Calculated properties

the reaction CH3NC(CH3)(O)NCH3* → CH3NC(CH3)O* + CH3N* on Ru(10-11) was studied in r2SCAN+rVV10//rev-vdW-DF2 (remark: not checked against measurements), where its reaction energy at infinite separation of the adsorbed species equals -1.41 eV.